Computed values

When C<sub>6</sub>H<sub>4</sub>Cl<sub>2</sub>N<sub>2</sub>NiO (P2/c, No. 13) is calculated with r²SCAN+rVV10, the Ni 3d orbital occupancy per atom is 8.3, the Ni 3d-band center vs. VBM (occupied states) is -1.90 eV, the C 2p orbital occupancy per atom is 2.7, the C 2p-band center vs. VBM (occupied states) is -5.19 eV, the O 2p orbital occupancy per atom is 3.7 and the O 2p-band center vs. VBM (occupied states) is -6.58 eV. We ran r²SCAN+rVV10 on Ca<sub>3</sub>SnTe<sub>4</sub> (Cmmm, No. 65) and found that its Sn 5s orbital occupancy per atom is 1.9, its Sn 5s-band center vs. VBM (occupied states) is -5.37 eV, its Sn 5p orbital occupancy per atom is 1.8, its Te 5s orbital occupancy per atom is 1.8, its Te 5s-band center vs. VBM (occupied states) is -10.46 eV and its Te 5p orbital occupancy per atom is 5.1.